Calculations on an O atom (bonded to 2 Ga and 1 Zn at 1.82 to 1.94 Å) in amorphous InGaZnO4 (defect-free, quenched sample 7) with r²SCAN with semicore states (remark: such values missed their lab check; a learned potential made the glass) yield a quadrupole coupling C_Q of ¹⁷O of 3.77 MHz.
With r²SCAN, we obtain for an O atom (bonded to 2 In and 1 Ga; to 2 In, 1 Ga and 1 Zn without the defect; 2.70 Å from the defect) at an O vacancy holding two H (charge 0; as two H on metals; the missing O was bonded to 2 Ga and 1 Zn; nearest metals Ga at 1.9 Å, Zn at 1.9 Å, Ga at 2.2 Å, Ga at 2.8 Å and In at 3.6 Å) in In-Ga-Zn oxide (amorphous, 2:1:1 metal atomic ratio) (remark: such values missed their lab check; a learned potential made the glass; includes a lasting rearrangement of the glass) a quadrupole coupling C_Q of ¹⁷O of 4.91 MHz and a field-gradient asymmetry η of 0.42.
With LAK on r²SCAN geometries, we obtain for an O atom (bonded to 2 In, 1 Ga and 1 Zn; 3.81 Å from the defect) at interstitial H (charge +1; as a hydroxyl; nearest metals In at 2.4 Å, In at 2.6 Å, In at 2.8 Å, In at 2.9 Å and In at 3.4 Å) in amorphous In-Ga-Zn oxide (In:Ga:Zn = 3:1:2) (remark: such values missed their lab check; a learned potential made the glass) a quadrupole coupling C_Q of ¹⁷O of 2.66 MHz.
Calculations on an O atom (bonded to 1 In, 1 Ga and 2 Zn; 2.66 Å from the defect) at interstitial H (charge -1; as H on metal; nearest metals Zn at 1.7 Å, In at 2.0 Å, Zn at 2.4 Å, Zn at 3.1 Å and Ga at 3.3 Å) in In-Ga-Zn oxide (amorphous, 1:1:4 metal atomic ratio) with r²SCAN (remark: such values missed their lab check; a learned potential made the glass; usually not the lowest form at this charge) yield a quadrupole coupling C_Q of ¹⁷O of -3.83 MHz and a field-gradient asymmetry η of 0.15.